{"formula": "Pd4Al", "sg": "P2_13", "case": "(001) slab, film thickness 13.2 Å", "xc": "LDA", "remark": "doubtful: it includes the strain energy of another functional's geometry", "γ_surf [J/m^2]": 2.11}
{"formula": "TiIr", "case": "(010) film, about 8 Å thick ({110} on the underlying tetragonal axes)", "xc": "rev-vdW-DF2", "density of states N(E) averaged over approximately EF ± 0.2 eV [states/eV per atom]": 1.045}
{"formula": "Ba5Bi2O2", "sg": "C2/m", "xc": "r2SCAN", "electron band mass [m₀]": 0.75}
{"formula": "SnGa4S7", "sg": "Pc", "xc": "BEEF-vdW", "enthalpy of formation [eV/atom]": -0.73}
{"formula": "HfTiZr8In2", "sg": "C2/m", "xc": "r2SCAN", "density of states N(E) averaged over approximately EF ± 0.4 eV [states/eV per atom]": 1.133, "GH [GPa]": 40.16, "Hill-averaged Young's modulus [GPa]": 106.0, "enthalpy of mixing ΔH_mix from the Cmmm end members HfZr4In and TiZr4In [meV/atom]": 2.276, "Hill-averaged Poisson ratio": 0.320, "speed of sound (longitudinal, polycrystalline) [km s⁻¹]": 4.533}
{"formula": "V2PdAgS4", "sg": "P-3m1", "case": "(11-20) surface, 4.7 Å film", "xc": "r²SCAN+rVV10", "density of states N(E) averaged over approximately EF ± 0.2 eV [states/eV per atom]": 0.700}
{"formula": "KCuCl2", "case": "(11-20) film, ~10 Å thick, indexed on the ordered crystal's axes", "xc": "LDA", "VBM depth below vacuum [eV]": 5.58}
{"formula": "Nb2PtSi2", "sg": "P4/mbm", "case": "neutral Si vacancy, 30-atom cell, from the pure elements", "xc": "r2SCAN", "E_f [eV]": 1.74}
{"formula": "La2CuO4", "sg": "Cmce", "case": "Sr substituting for La, 1 in 8", "xc": "PBEsol+DMFT", "maximum long-time d-shell magnetic moment in the paramagnetic phase [Bohr magnetons]": 0.383, "max. d-shell μ_inst [Bohr magnetons]": 0.895}
{"formula": "YbCr2Si2", "sg": "I4/mmm", "case": "(100) slab, film thickness 3.7 Å", "xc": "SevenNet-l3i5 (machine-learned potential)", "γ_surf [J/m^2]": 1.66}
{"formula": "Nb2Se3", "case": "Sb on the Nb site (site 1 of 2) in a sheet, site fraction 1/14", "xc": "PBEsol", "workfunction [eV]": 5.05}
{"formula": "ZnHfN2", "sg": "R-3m", "case": "(11-20) surface, 13.2 Å film", "xc": "PBEsol", "computed E_gap [eV]": 1.37}
{"formula": "ScPt5Si", "sg": "P4/mmm", "xc": "r2SCAN", "computed E_gap [eV]": 0.00}
{"formula": "WCo", "sg": "R-3m", "case": "(11-20) slab, film thickness 6.7 Å", "xc": "PBEsol", "γ_surf [J/m^2]": 2.91}
{"formula": "Nb3B4", "sg": "Immm", "xc": "HSE06", "remark": "doubtful: it includes the strain energy of another functional's geometry", "enthalpy of formation [eV/atom]": -0.91}
{"formula": "SnPt3S8", "sg": "P2/m", "case": "sheet, 2-layer stack", "xc": "HLE17", "computed E_gap [eV]": 1.52}